Computed values

We ran r2SCAN on TiTa$_{2}$Nb$_{2}$ (100) (C2/m) (slab thickness = 20.0 Å) and found that its avg. NN distance r$_{NN}$ is 2.764 Å, its z$_{max}$ − z$_{min}$ of the slab's atomic positions is 18.46 Å and its shortest interatomic distance is 2.693 Å.

When La$_{2}$Au$_{2}$Al (100) (P4/mbm) (slab thickness = 11.8 Å) is calculated with r2SCAN, the avg. NN distance r$_{NN}$ is 2.898 Å, the z$_{max}$ − z$_{min}$ of the slab's atomic positions is 10.34 Å and the shortest interatomic distance is 2.647 Å.

When the (11-20) surface of Ba2PtCu (R3m) (6.7 Å film) is calculated with r2SCAN, the avg. NN distance r$_{NN}$ is 2.833 Å, the z$_{max}$ − z$_{min}$ of the slab's atomic positions is 4.501 Å and the shortest interatomic distance is 2.455 Å.

We ran HSE06 on ordered In$_{0.25}$Al$_{0.75}$As$_{0.75}$Sb$_{0.25}$ (11$\bar{2}$0) (R3m) (slab thickness = 8.4 Å) and found that its avg. NN distance r$_{NN}$ is 2.487 Å, its z$_{max}$ − z$_{min}$ of the slab's atomic positions is 7.208 Å and its shortest interatomic distance is 2.418 Å.

We ran PBEsol on the (100) surface of FeIr2Pt (I-4m2) (5.7 Å film) and found that its avg. NN distance r$_{NN}$ is 2.610 Å, its z$_{max}$ − z$_{min}$ of the slab's atomic positions is 3.730 Å and its shortest interatomic distance is 2.577 Å.

We ran r2SCAN on the (101) surface of Ti5Fe4Ga (P4/mmm) (11.5 Å film) and found that its avg. NN distance r$_{NN}$ is 2.475 Å, its z$_{max}$ − z$_{min}$ of the slab's atomic positions is 10.50 Å and its shortest interatomic distance is 2.273 Å.

When Cs$_{2}$LiIrBr$_{6}$ (11$\bar{2}$0) (P$\bar{3}$m1) (slab thickness = 11.2 Å) is calculated with HSE06, the avg. NN distance r$_{NN}$ is 2.724 Å, the z$_{max}$ − z$_{min}$ of the slab's atomic positions is 11.05 Å and the shortest interatomic distance is 2.485 Å.

When Pu$_{2}$Pd$_{2}$In (101) (P4/mbm) (slab thickness = 5.2 Å) is calculated with PBEsol (remark: not the ground state), the avg. NN distance r$_{NN}$ is 2.736 Å, the z$_{max}$ − z$_{min}$ of the slab's atomic positions is 3.698 Å and the shortest interatomic distance is 2.680 Å.